We ran GGA-PBEsol on the band of the O-H stretch of hydrogen-bonded OH bonded to Al (one mode per cell) at the reacting site after the step O-H* + SiMe3(NMe2) → O-SiMe3* + HNMe2 on AlN(10-10) slab with a single H adsorbed on every top-layer N and a single OH on every top-layer Al (in-plane cell area of 0.9 nm²) (remark: the product may have lower forms) and found that its avg. bond length (stretching bonds) is 0.983 Å.